Computed values

Crystal & Symmetry & Method & Remark & ΔE_mix vs. Pccm SnSSe and Pccm GeSSe [meV/atom] \\
\hline
SnGeS2Se2 & P222, orthorhombic & HSE06+D3(BJ) & doubtful: it includes the strain energy of another functional's geometry & 1.878 \\